Computed values

Task: estimate the r²SCAN result for O at the N position (next to 2 Ga and 2 In) in In2GaN2As (#5) (1 in 10).
Answer: N(E) within ~0.4 eV of E_F 0.083 states/eV per atom